Compound	Space group	Functional	V/N [Å3/atom]
Se4 Sn1 Tl2 Zn1	No. 121	HSEsol	26.4
Ag1 Cl3 V1	No. 194	r2SCAN+U+rVV10	22.0
Co1 Mn1 Nd2 O6	No. 11	r2SCAN+U	11.6
C1 F1 Y1	No. 12	r2SCAN+rVV10	14.5